DFT results

Q: What does PET-OMat-S (machine-learned potential) give for V2NiSi2 [P4/mbm]?
A: The Voigt–Reuss–Hill shear modulus is 93.83 GPa, the Hill-averaged Young's modulus is 238.6 GPa, the C11 is 297.8 GPa, the C12 is 120.9 GPa, the C13 is 140.9 GPa and the C33 is 193.6 GPa.

Task: estimate the SevenNet-0 (machine-learned potential) result for NbV3O10 [P1].
Answer: Voigt–Reuss–Hill shear modulus 6.35 GPa, Hill-averaged Young's modulus 16.55 GPa, highest Γ-point phonon frequency of the simulation cell 1011 cm^-1, energy relative to the composition-weighted average of V2O5 and Nb2O5 in their Cc forms 4.351 meV/atom, Poisson's ratio from the Hill-averaged bulk and shear moduli 0.304 and polycrystalline longitudinal sound velocity 3.085 km s⁻¹

Q: What does PET-MAD-S 1.6 (machine-learned potential) give for Sr4Se2BrCl3 [Cm]?
A: The Voigt–Reuss–Hill shear modulus is 11.34 GPa, the Hill-averaged Young's modulus is 28.27 GPa, the Poisson's ratio from the Hill-averaged bulk and shear moduli is 0.246, the polycrystalline longitudinal sound velocity is 3.050 km s⁻¹, the polycrystalline transverse sound velocity is 1.770 km s⁻¹ and the θD from the mean sound velocity is 184.4 K.

Q: What does PET-MAD-S 1.6 (machine-learned potential) give for the strontium thorium iodide SrThI6 [R-3]?
A: The Voigt–Reuss–Hill shear modulus is 6.20 GPa, the Hill-averaged Young's modulus is 15.26 GPa, the C11 is 16.46 GPa, the C12 is 3.11 GPa, the C13 is 6.60 GPa and the C33 is 21.82 GPa.